At the r2SCAN on HSE06 geometries level, a pair made of a substitutional F impurity at the O site and H in an interstitial position in hafnon (HfSiO4) (charge -1, spin 1/2, about C1 symmetry, nucleus: Hf with 7 O at 2.16 to 2.34 Å and 1 F at 2.26 Å, with the most spin) (remark: this charge is never the stable one) shows a Voronoi atomic spin population ρ of 0.533 electrons.
At the r2SCAN+rVV10 level, a substitutional Pt impurity at the Bi site in rhombohedral Bi2Se3 shows a Bader charge of the Pt atom in charge state +1 of 0.25 e and a Bader charge of the Pt atom in charge state -1 of 0.06 e.
At the HSE06 on r2SCAN geometries level, an O atom (bonded to 2 In and 1 Ga at 1.78 to 2.12 Å) in In-Ga-O in the amorphous phase (In:Ga at. ratio 1:2) (undefected host, quenched structure no. 8) (remark: such values missed their lab check; a learned potential made the glass) shows a nuclear quadrupole coupling constant C_Q of ¹⁷O of 5.86 MHz.
According to G0W0@ωB97X-D3(BJ)//ωB97X-D3(BJ), gaseous Ni(Me-amd)2 (name: bis(N,N'-dimethylacetamidinato)nickel) (remark: not checked against measurements) has a binding energy of occupied level 25, counted from the highest, with levels of like energy grouped of 23.6 eV, a binding energy of occupied level 26, counted from the highest, with levels of like energy grouped of 26.1 eV and a binding energy of occupied level 27, counted from the highest, with levels of like energy grouped of 28.8 eV.
According to r2SCAN molecular dynamics, one impact of a neutral 50 eV Ar atom on (100) face of TiN with no adsorbed species (incidence angle 0°, b = 1.08 Å from the topmost N and b = 1.12 Å from Ti 0.2 Å below the top, T_slab = 0 K, depth below the uppermost host atom, negative above) (remark: one trajectory, not a mean) has a projectile's kinetic energy 31.8 fs into the simulation of 8.36 eV, a projectile's kinetic energy 97.5 fs into the simulation of 2.69 eV, a projectile's kinetic energy 138 fs into the simulation of 6.63 eV, a projectile's kinetic energy 160.3 fs into the simulation of 7.10 eV and a projectile's kinetic energy 194.3 fs into the simulation of 7.14 eV.
According to r2SCAN meta-GGA, a vacancy of Hf next to a vacancy of O in monoclinic HfO2 (P21/c) (on the O site with 3 Hf neighbours at a mean 2.08 Å, net spin 1 μB at charge +1 and 0 μB at charge 0) (remark: such barriers missed their lab check, and real ones can be far lower) has a classical electron capture barrier at charge +1 from the configuration coordinate diagram of 2.45 eV.
According to PBE0-D3(BJ) on r2SCAN+rVV10 geometries, the reaction Si-O + HBr → Si-Br + H-O of one molecule with one Si-O bond in SiO2 (amorphous, ordinary density, from bond switching) (one bond chosen as representative, 1.6 Å long, coordination 4 O at the attacked Si and 2 Si at the leaving O, angle at that O 155°) (remark: not checked against measurements; the glass is a bond-switching model) has a ΔE(free molecule + empty glass → pre-reaction complex) of 0.45 eV.
According to PBE0-D3(BJ)//ωB97X-D3(BJ), the reactant complex of the gas-phase protolysis WO2Cl2 + HN(CH3)2 → WO2(N(CH3)2)Cl + HCl (singlet) (remark: not checked against measurements) has a ΔH_298 with respect to the isolated reactants of -103.0 kJ mol⁻¹.
At the optB88-vdW//rev-vdW-DF2 level, the surface reaction SiH2I2_ad → SiHI2_ad + H_ad on Si-terminated TaSi2(10-12) in the presence of 17.7 coadsorbed Ta per nm² (1.53 nm² surface supercell) (remark: the same calculation in rev-vdW-DF2 missed its lab check on clean surfaces' barriers; the layer has a lower arrangement that the search missed; the surface itself rearranges; only an estimate, as no saddle converged; a reactant or product has no intact minimum) shows an apparent activation energy relative to the gas-phase reactant of -0.80 eV.
According to r2SCAN + T-matrix and Boltzmann transport, W on a lattice site in C (Fd-3m) (q = -1, 1 unpaired spin, without phonon-carrier scattering) (remark: this method missed its lab check on dopants that give free carriers; leaves out scattering by the defect's spin or reorientation; rough, as its electronic state depends on the k-points; the force constants are rough) has a lattice contribution to the thermal conductivity at 300 K with 1 × 10¹⁷ defects per cm³ of 2310 W m⁻¹ K⁻¹, a phonon heat conductivity for 1 × 10¹⁸ defects per cubic centimetre at 300 K of 2110 W m⁻¹ K⁻¹, a 300 K lattice thermal conductivity at a defect density of 1E19 cm-3 of 1300 W m⁻¹ K⁻¹ and a phonon thermal conductivity at 300 K and a defect density of 1 × 10²⁰ cm⁻³ of 372 W m⁻¹ K⁻¹.
According to PBE0-D3(BJ)/SMD//B3LYP-D4 with no outer waters, the aqueous conversion of [GeF(OH)(H2O)2] (seesaw, singlet) to [GeF(OH)] (bent, singlet) (balanced by liquid water) (remark: not checked against measurements) has a Gibbs energy change under standard-state conditions at 25 °C of -1.1 kJ mol⁻¹.
At the r2SCAN meta-GGA level, a substitutional P impurity at the Mg site in ordered Mg0.25Zn0.75Se (P-43m) (chemically ordered alloy) shows a shortest P–Se bond length, q = +3 of 2.27 Å, a magnitude of the P displacement from its lattice site for defect charge +3 of 0.03 Å, a shortest P–Se bond length, q = +2 of 2.42 Å, a magnitude of the P displacement from its lattice site for defect charge +2 of 0.01 Å, a shortest P–Se bond length, q = +1 of 2.53 Å and a magnitude of the P displacement from its lattice site for defect charge +1 of 0.00 Å.
At the HSE06 hybrid DFT level, a pair made of a substitutional Ca impurity at the Al site and a substitutional F impurity at the O site in corundum (Al2O3) (charge +2, spin 1, about C1 symmetry, nucleus: O with 3 Al at 1.86 to 1.96 Å, 1 O at 2.13 Å and 1 Ca at 2.14 Å, 2.13 Å from the atom with the most spin, mean of 2 alike) shows a p-projected spin magnetization within the atom's PAW sphere of 0.373 electrons.
According to HSE06 hybrid DFT, F on O's site next to W on Hf's site in HfZrO4 (Pc) (polar orthorhombic phase, Hf and Zr in alternate (001) planes, charge 0, spin 3/2, on the O site with 2 Hf and 1 Zr at a mean 2.11 Å, about C1 symmetry, nucleus: Zr with 7 O at 2.04 to 2.25 Å, 3.35 Å from the atom with the most spin) (remark: not checked against measurements) has a ⁹¹Zr quadrupole coupling constant CQ of 15.7 MHz and a quadrupolar asymmetry parameter ηQ of 0.67.
At the r2SCAN meta-GGA level, an O atom (bonded to 3 Ga at 1.89 to 1.99 Å) in amorphous Ga2O3 (undefected host, quenched structure no. 7) (remark: such values missed their lab check; a learned potential made the glass) shows a nuclear quadrupole coupling constant C_Q of ¹⁷O of 2.33 MHz and a ηQ of 0.84.
At the optB86b-vdW on r2SCAN geometries level, Sc diffusing by the vacancy mechanism in NiSi2 (Fm-3m) (begun from Sc on an Ni site and an Ni vacancy, lowest pair configuration with Sc relocated to an Si site) (remark: not checked against measurements; an upper bound; activation energies built on it missed their lab check) shows a migration barrier in all three dimensions of 2.98 eV and a highest saddle-point energy for solute jumps, relative to the most stable solute–vacancy pair of 1.46 eV.
At the transition-state theory with Eckart tunneling on ωB97M-V//ωB97X-D3(BJ) level, the gas-phase ligand exchange MoH(O)2Cl + AlH3 → MoH2(O)2 + AlH2Cl (remark: not checked against measurements; in ωB97M-V at 300 °C it's limited by collisions, so only an upper bound; one step's saddle wasn't found in DFT; overstated, as the saddle lies below the reactants; the pair may be trapped as a complex) shows a log₁₀ of the second-order rate constant (cm³ molecule⁻¹ s⁻¹) in the infinite-pressure limit at 100 °C of -9.4, a log₁₀ of the second-order rate constant (cm³ molecule⁻¹ s⁻¹) in the infinite-pressure limit at 200 °C of -9.3, a log₁₀ of the second-order rate constant (cm³ molecule⁻¹ s⁻¹) in the infinite-pressure limit at 300 °C of -9.3 and a log₁₀ of the second-order rate constant (cm³ molecule⁻¹ s⁻¹) in the infinite-pressure limit at 400 °C of -9.2.
At the HSE06 on r2SCAN geometries level, a Zn atom (neighbours O at 1.88, 1.96 and 2.02 Å; H at 1.68 Å; nearest metal Zn at 2.72 Å; 1.68 Å from the defect) at an O vacancy holding two H (charge +2; as one H on metal and a hydroxyl; the missing O was bonded to 1 In and 3 Zn; nearest metals Zn at 1.7 Å, In at 1.9 Å, Zn at 2.2 Å, Zn at 2.7 Å and In at 3.3 Å) in amorphous In-Zn oxide (In:Zn = 1:2) (remark: such values missed their lab check; a learned potential made the glass) shows an electric quadrupole interaction constant C_Q(⁶⁷Zn) of -24.2 MHz and a ηQ of 0.41.
At the r2SCAN with HSE06 band edges level, Mn in an interstitial position in ordered Ga0.25Al0.75P (P-43m) (chemically ordered alloy) (remark: a lower state may be missing; such peaks were too low in GaN) shows a free-to-bound emission peak (radiative hole capture, initial q = +1) of 1.19 eV.
According to transition-state theory on RPBE//r2SCAN+rVV10, the etch step (*N)2(*NH)SiF + HF(g) + H2O(g) → (*N)(*NH)SiF2 + *NH + H2O(g) (HF breaking the Si-N back bond (to *N), with H2O as the proton's relay) on amorphous Si3N4 surface bearing 4.3 fluorine atoms and 4.3 NH groups per square nanometer (cleavage of the 1.80 Å bond of the Si initially coordinated by F at 1.59 Å and N at 1.69, 1.80 and 1.84 Å, cell area 1.16 nm²) (remark: r2SCAN+rVV10 missed its lab check on barriers; a lower path may exist; its edge-sharing tetrahedra may be unusually reactive; one patch of a glass that a learned potential made; one site of one small amorphous model; the surface is metastable, as it has a lower form) has a log10 of the elementary-step rate constant in s⁻¹ from the adsorbed state at T = 25 °C of -14.1, a log10 of the elementary-step rate constant in s⁻¹ from the adsorbed state at T = 250 °C of -3.1 and a log10 of the elementary-step rate constant in s⁻¹ from the adsorbed state at T = 600 °C of 2.6.
According to r2SCAN+rVV10 on rescaled rev-vdW-DF2 geometries, ε-TaN(10-11), N-terminated, with one N at 0.8 Å depth replaced by H (side-of-vacancy site for H, vacancy formation energy included) (remark: the same calculation in rev-vdW-DF2 missed its lab check on pure metals) has a substitution energy (H taken from gaseous ½ H2, N returned to gaseous NH3 minus 3/2 H2) of 1.27 eV and an energy of segregation from the corresponding site 4.8 Å deep to this site (negative if favorable) of -1.84 eV.
At the HSE06-D3(BJ)//r2SCAN+rVV10 level, the etch step (*Si)GeH2(OH) + H(g) → *Si• + GeH3(OH)(g) (H• breaking the last Ge-Si back bond, from the Ge side) on hydrogen-terminated silicon (111) with one Si-H bond per top-layer atom (1.15 nm² supercell) (remark: not checked against measurements) shows an adsorption energy of the pre-reaction complex (negative if exothermic) of -0.02 eV, a ΔE_rxn with reactants and products at infinite separation of -0.64 eV, a reaction energy from separated reactants to adsorbed products of -0.98 eV and an E_des of the gaseous product of 0.34 eV.
At the transition-state theory with Eckart tunneling on ωB97M-V//ωB97X-D3(BJ) level, the reaction of MoOCl4 with HBr to form MoOBrCl3 and HCl in the gas phase (remark: this method missed its lab check on rates) shows a log₁₀ of the second-order rate constant (cm³ molecule⁻¹ s⁻¹) in the infinite-pressure limit at 100 °C of -19.5, a log₁₀ of the second-order rate constant (cm³ molecule⁻¹ s⁻¹) in the infinite-pressure limit at 200 °C of -18.2, a log₁₀ of the second-order rate constant (cm³ molecule⁻¹ s⁻¹) in the infinite-pressure limit at 300 °C of -17.3 and a log₁₀ of the second-order rate constant (cm³ molecule⁻¹ s⁻¹) in the infinite-pressure limit at 400 °C of -16.6.
At the r2SCAN+rVV10 level, the etch step (*Ge)SiI3 → *GeI + SiI2(g) (SiI2 leaving) on hydrogen-terminated germanium (111) with one Ge-H bond per top-layer atom (1.25 nm² supercell) shows a zero-point correction to the activation barrier of -0.03 eV and a zero-point energy change of reaction, to the separated products of -0.05 eV.